First-principles data

LaLuTa2O8 (space group P2)
functional: PBEsol
calculated band gap: 3.9 eV

Pb3HgO4 (space group P4/mmm)
functional: rVV10
calculated band gap: 0.0 eV

Zn7S6Se (space group Imm2)
functional: HSE06
calculated band gap: 3.0 eV

Ta4WTi2C7 (space group Cm)
functional: PBEsol+SOC
calculated band gap: 0.0 eV

GeSiO4 (space group Cmmm), at 3 GPa
functional: PBE
calculated band gap: 3.1 eV

quartz-type GeO2, +1.5% uniaxial strain along [1-100], other dimensions held
functional: WC
calculated band gap: 2.9 eV
experimental value: unstrained GeO2 (hexagonal, quartz type, P3121): band gap 6.6 eV

NbRuCo2 (space group P4/mmm)
functional: LDA
calculated band gap: 0.0 eV

Hf4CrN5 (space group I4/m)
functional: r2SCAN
calculated band gap: 0.0 eV